DFT results

1. gallium arsenide, substitutional O impurity at the As site adjacent to a substitutional O impurity at the As site, charge +2, C2v symmetry, local vibrational mode: the 4th highest of 6, shared by the defect's O and O: r2SCAN share of the mode's kinetic energy (on the other of the defect's two O) 0.47, share of the mode's kinetic energy (on one of the defect's two O) 0.47, angle of the motion from a ⟨110⟩ direction (for the other of the defect's two O) 0 degrees
2. gallium nitride, N self-interstitial adjacent to a substitutional B impurity at the Ga site, charge 0, Cs symmetry, local vibrational mode: the 7th highest of 10, in a phonon gap: r2SCAN share of the mode's kinetic energy (on the defect's N) 0.26, share of the mode's kinetic energy (on an N 1.66 Å from the defect's B) 0.23, share of the mode's kinetic energy (on an N 1.36 Å from the defect's N) 0.12, share of the mode's kinetic energy (on the defect's B) 0.08, share of the mode's kinetic energy (on an N 1.64 Å from the defect's B, the higher in share of 2 such) 0.06, share of the mode's kinetic energy (on an N 1.64 Å from the defect's B, the lower in share of 2 such) 0.05
3. diamond-cubic Ge [Fd-3m], Al on Ge's site next to interstitial F, at the measured lattice, charge 0, C1 but nearly Cs symmetry, local vibrational mode: the 3rd highest of 4, an asymmetric Ge-Al-Ge stretch: r2SCAN (remark: the cell may be too small) share of the mode's kinetic energy (on the defect's Al) 0.77, share of the mode's kinetic energy (on a Ge 2.41 Å from the defect's Al, the higher in share of 2 such) 0.12, share of the mode's kinetic energy (on a Ge 2.41 Å from the defect's Al, the lower in share of 2 such) 0.11, angle of the motion from a ⟨110⟩ direction (for the defect's Al) 2 degrees
4. 4H-silicon carbide, substitutional Sc impurity at the Si site adjacent to antisite C on the Si sublattice, 4H polytype, charge -1, C1 symmetry, local vibrational mode: the 5th highest of 5, mostly of atoms other than the defect's C, in a phonon gap: r2SCAN share of the mode's kinetic energy (on a C 1.71 Å from the defect's C, the higher in share of 2 such) 0.36, share of the mode's kinetic energy (on a C 1.71 Å from the defect's C, the lower in share of 2 such) 0.28, share of the mode's kinetic energy (on the defect's C) 0.07
5. α-alumina [R-3c, #167], substitutional N impurity at the O site adjacent to a substitutional Ga impurity at the Al site, charge +4, C1 symmetry, local vibrational mode: the highest of 2: r2SCAN share of the mode's kinetic energy (on the defect's N) 0.59, share of the mode's kinetic energy (on an O 1.37 Å from the defect's N) 0.28, share of the mode's kinetic energy (on an O 1.39 Å from the defect's N) 0.08, angle of the motion from the c axis (for the defect's N) 24 degrees
6. ferroelectric orthorhombic hafnium oxide, H interstitial adjacent to a substitutional C impurity at the O site, charge +3, at a 3-fold site of O, C1 symmetry, local vibrational mode: the 4th highest of 5, mainly a stretch of O-C: r2SCAN share of the mode's kinetic energy (on the defect's C) 0.61, share of the mode's kinetic energy (on an O 1.44 Å from the defect's C) 0.30, share of the mode's kinetic energy (on an O 1.46 Å from the defect's C) 0.07
7. A-lanthanum oxide, H interstitial adjacent to a substitutional Hf impurity at the La site, charge +2, C1 symmetry, local vibrational mode: the 3rd highest of 3 found about its light atoms, a bend or wag of H across its bond to O: r2SCAN share of the mode's kinetic energy (on the defect's H) 0.97, angle of the motion from the c axis (for the defect's H) 39 degrees
8. ordered Hf0.5Zr0.5O2 [Pc, #7], missing O atom adjacent to a substitutional C impurity at the O site, polar orthorhombic phase, Hf and Zr in alternate (001) planes, charge +2, at a 3-fold site of O, C1 symmetry, local vibrational mode: the only one, an asymmetric Zr-C-Hf stretch: r2SCAN (remark: may lie within the host's longitudinal optical band) share of the mode's kinetic energy (on the defect's C) 0.80, share of the mode's kinetic energy (on an O 1.57 Å from the defect's C) 0.05
9. aluminum nitride, N self-interstitial adjacent to a substitutional Ge impurity at the Al site, charge +1, Cs symmetry, local vibrational mode: the only one, mainly a stretch of N-N: r2SCAN share of the mode's kinetic energy (on an N 1.35 Å from the defect's N) 0.51, share of the mode's kinetic energy (on the defect's N) 0.48, angle of the motion from the c axis (for the defect's N) 46 degrees
10. beta-Si3N4 [P63/m], Mg on Si's site next to Ti on Si's site, charge -1, C1 symmetry, local vibrational mode: the 4th highest of 4, mostly of atoms other than the defect's Mg, in a phonon gap: r2SCAN (remark: may lie within the host's longitudinal optical band) share of the mode's kinetic energy (on an N 2.00 Å from the defect's Mg) 0.60, share of the mode's kinetic energy (on a nearby Si, the higher in share of 2 such) 0.10, share of the mode's kinetic energy (on a nearby Si, the lower in share of 2 such) 0.10, share of the mode's kinetic energy (on the defect's Mg) 0.05
11. zinc-blende InP [F-43m], Mg on In's site next to interstitial H, charge 0, C3v symmetry, local vibrational mode: the 5th highest of 8, mostly of atoms other than the defect's H and Mg, in a phonon gap: r2SCAN (remark: the cell may be too small) share of the mode's kinetic energy (on a P 2.46 Å from the defect's Mg, the highest in share of 3 such) 0.27, share of the mode's kinetic energy (on a P 2.46 Å from the defect's Mg, the 2nd highest in share of 3 such) 0.24, share of the mode's kinetic energy (on a P 2.46 Å from the defect's Mg, the 3rd highest in share of 3 such) 0.23, share of the mode's kinetic energy (on a nearby In, the higher in share of 2 such) 0.03, share of the mode's kinetic energy (on a nearby In, the lower in share of 2 such) 0.03
12. cubic Y2O3 [Ia-3], Al on Y's site next to a vacancy of O, charge -2, C1 symmetry, local vibrational mode: the highest of 2, mainly a stretch of O-Al: r2SCAN (remark: may lie within the host's longitudinal optical band) share of the mode's kinetic energy (on an O 1.83 Å from the defect's Al, the higher in share of 2 such) 0.31, share of the mode's kinetic energy (on the defect's Al) 0.15, share of the mode's kinetic energy (on a nearby O) 0.10, share of the mode's kinetic energy (on an O 1.83 Å from the defect's Al, the lower in share of 2 such) 0.07
13. bixbyite indium oxide [Ia-3, #206], O self-interstitial adjacent to a substitutional Mo impurity at the In site, charge +1, C1 symmetry, local vibrational mode: the 4th highest of 6, mostly of atoms other than the defect's O: r2SCAN share of the mode's kinetic energy (on a Mo 1.79 Å from the defect's O) 0.03
14. bromellite (beryllium oxide), H interstitial adjacent to a missing O atom, charge +1, C3v symmetry, local vibrational mode: the highest of 2, 2-fold degenerate: r2SCAN (remark: the H fills the vacancy; may lie within the host's longitudinal optical band) share of the mode's kinetic energy (on the defect's H) 0.72, share of the mode's kinetic energy (on a Be 1.90 Å from the defect's H) 0.03, share of the mode's kinetic energy (on a Be 1.78 Å from the defect's H) 0.02
15. wurtzite ZnO [P63mc], Cu on Zn's site next to Si on Zn's site, charge +1, C1 symmetry, local vibrational mode: the 5th highest of 6, mostly of atoms other than the defect's Si, in a phonon gap: r2SCAN share of the mode's kinetic energy (on an O 1.67 Å from the defect's Si, the higher in share of 2 such) 0.26, share of the mode's kinetic energy (on an O 1.67 Å from the defect's Si, the lower in share of 2 such) 0.24, share of the mode's kinetic energy (on an O 1.63 Å from the defect's Si) 0.19, share of the mode's kinetic energy (on a nearby O) 0.07, share of the mode's kinetic energy (on a nearby Zn) 0.02, share of the mode's kinetic energy (on the defect's Si) 0.02
16. zinc blende Si0.5Ge0.5 [F-43m, #216], H interstitial adjacent to a substitutional C impurity at the Si site, an ordered alloy, charge 0, C3v symmetry, local vibrational mode: the 4th highest of 4: r2SCAN share of the mode's kinetic energy (on the defect's C) 0.79, share of the mode's kinetic energy (on the defect's H) 0.06, share of the mode's kinetic energy (on a Ge 2.06 Å from the defect's C, the highest in share of 3 such) 0.02, share of the mode's kinetic energy (on a Ge 2.06 Å from the defect's C, the 2nd highest in share of 3 such) 0.02, share of the mode's kinetic energy (on a Ge 2.06 Å from the defect's C, the 3rd highest in share of 3 such) 0.02, angle of the motion from a ⟨111⟩ direction (for the defect's C) 0 degrees